- tetragonal F<sub>8</sub>MgSr<sub>2</sub>Zn (P4/mmm, tetragonal), (1+1) SL: DFT (LDA) hole effective mass m<sub>h</sub>* harmonically averaged over directions 1.986 m_e
- tetragonal AgNiPdSn (P4/mmm, tetragonal), (2+2) SL: SevenNet-l3i5 (machine-learned potential) (remark: doubtful: it relaxed to a cell whose proportions differ from the given one's by over 8%) formation energy from the elements -0.2 eV/atom
- tetragonal Ba<sub>4</sub>BiSb (P4/mmm, tetragonal), (2+2) SL: WC density of states N(E) averaged over approximately E<sub>F</sub> ± 0.4 eV 0.604 states/eV per atom, polycrystalline shear modulus in the Voigt-Reuss-Hill approximation 16.38 GPa, modulus of elasticity (Hill average) 41.32 GPa, ν (Hill average) 0.261, longitudinal sound speed in the polycrystalline material 2.942 km/s, aggregate shear-wave velocity V<sub>S</sub> 1.673 km/s
- triclinic Al<sub>2</sub>Ga<sub>2</sub>S<sub>3</sub>Se<sub>3</sub> (P1, triclinic), (1+1) SL: DFT-PBE avg. distance from S to its 2 NNs 2.298 Å
- trigonal BiF<sub>2</sub>LaTe<sub>2</sub> (P3m1, trigonal), (1+1) SL: DFT-PBEsol average volume per atom 27 Å³/atom
- orthorhombic Al<sub>2</sub>Co<sub>2</sub>TiW (Imm2, orthorhombic), (1+1) SL: MACE-MPA-0 (machine-learned potential) formation energy from the elements -0.3 eV/atom
- orthorhombic Al<sub>3</sub>PSb<sub>2</sub> (Imm2, orthorhombic): MACE-MPA-0 (machine-learned potential) formation energy from the elements -0.3 eV/atom
- orthorhombic CoCu<sub>2</sub>Sn (Cmcm, orthorhombic): DFT-PBE density of states N(E) averaged over approximately E<sub>F</sub> ± 0.4 eV 0.720 states/eV per atom, spin polarization around the Fermi energy -15.85 %
- SeTe<sub>2</sub>Y<sub>2</sub>, 2D sheet, bilayer, 0° twist, Te atop Y: DFT (LDA) electron affinity (EA) 5.3 eV
- SrBaHfZrO6 (P4/mmm), 2 + 2 superlattice: DFT (r2SCAN) density 6.830 g/cc, average nearest-neighbor distance 2.239 Å, lattice parameter a 4.156 Å, lattice constant c 16.63 Å, avg. distance from Zr to its 6 NNs 2.084 Å, avg. distance from Hf to its 6 NNs 2.073 Å
- rhombohedral CdPbSSe (R3m, rhombohedral): DFT-PBEsol average volume per atom 25 Å³/atom
- orthorhombic NbO<sub>8</sub>Sc<sub>2</sub>Ta (Pmma, orthorhombic), (2+2) SL: DFT-PBE hole effective mass m<sub>h</sub>* harmonically averaged over directions 2.205 m_e
- orthorhombic B<sub>2</sub>HfTi (Pmc2<sub>1</sub>, orthorhombic): DFT-PBEsol calculated bandgap 0.0 eV
- PtSSe, 2D sheet, bilayer, 0° twist, S atop Se: DFT (r2SCAN) (remark: doubtful) VBM depth below vacuum 5.2 eV
- NbS<sub>2</sub>, 2D sheet, double layer, 180° relative rotation, S facing a hollow of the other layer: PBE+D3(BJ) density of states N(E) averaged over approximately E<sub>F</sub> ± 0.2 eV 0.830 states/eV per atom, interlayer binding energy of the bilayer 0.572 J/m^2
- Sb<sub>2</sub>Se<sub>2</sub>Te, 2D sheet, parallel-stacked bilayer, Se on top of Se: hybrid DFT (HSE06) calculated lowest direct bandgap 1.122 eV
- GaInSe<sub>2</sub>, 2D sheet: PET-OMat-S (machine-learned potential) (remark: doubtful: it includes the strain energy of another functional's geometry) formation energy from the elements -0.5 eV/atom
- tetragonal MoO<sub>3</sub> (P4/nmm, tetragonal): DFT-PBE (remark: doubtful: it includes the strain energy of another functional's geometry) formation energy from the elements -1.9 eV/atom; vs measured: MoO3 (orthorhombic MoO3 type, Pnma): formation enthalpy -180.3 kcal/mol, or -1.955 eV/atom (298 K)
- orthorhombic AlAs<sub>2</sub>GaInSb (Pmm2, orthorhombic), (1+1) SL: DFT (LDA) (remark: doubtful: it includes the strain energy of another functional's geometry) formation energy from the elements -0.2 eV/atom
- tetragonal GeLaSi (I-4m2, tetragonal), (1+1) SL: PET-MAD-S 1.6 (machine-learned potential) Debye temperature (elastic) 229.5 K
- SeTeW, 2D sheet: HSE03 (remark: doubtful) electron affinity (EA) 3.2 eV
- rhombohedral IPZn<sub>2</sub> (R3m, rhombohedral): PBE0@PBE calculated bandgap 2.5 eV
- tetragonal NbSbTe<sub>8</sub> (P4/m, tetragonal), (2+2) SL: PET-OMat-S (machine-learned potential) average volume per atom 33 Å³/atom
- tetragonal H<sub>6</sub>InMg<sub>2</sub>Tl (P4/mmm, tetragonal), (1+1) SL: DFT (LDA) (remark: doubtful: it includes the strain energy of another functional's geometry) formation energy from the elements 0.1 eV/atom
- orthorhombic Cd<sub>2</sub>SeTe<sub>3</sub>Zn<sub>2</sub> (Pmm2, orthorhombic): DFT-PBE calculated bandgap 0.6 eV
- matlockite-type BaFI: DFT-PBEsol calculated bandgap 3.8 eV
- Br<sub>2</sub>Pb, 2D sheet, parallel-stacked bilayer, Br on top of Br: rev-vdW-DF2 interlayer binding energy of the bilayer 0.092 J/m^2
- monoclinic AlGa<sub>3</sub>N<sub>2</sub>PSb (Pm, monoclinic), (2+2) SL: DFT-PBEsol average volume per atom 17 Å³/atom
- hexagonal C<sub>2</sub>NbTa (P-6m2, hexagonal): AM05 (remark: doubtful: it includes the strain energy of another functional's geometry) formation energy from the elements -0.2 eV/atom
- Br<sub>2</sub>Cd, 2D sheet, double layer, interlayer rotation 180°, Br–Br eclipsed across the interface: rev-vdW-DF2 lattice parameter a 3.997 Å, average nearest-neighbor distance 2.800 Å, separation of the outermost nuclei along the surface normal 10.18 Å, vertical separation of the two layer centers 7.010 Å
- FeNiSeTe (P-6m2), 2 + 2 superlattice: PET-OMat-S (machine-learned potential) compression modulus 73 GPa
- SnCdS2 (R-3m): DFT-PBEsol lattice parameter a 3.975 Å, lattice constant c 19.11 Å, density 5.624 g/cc, average nearest-neighbor distance 2.763 Å, avg. distance from S to its 6 NNs 2.795 Å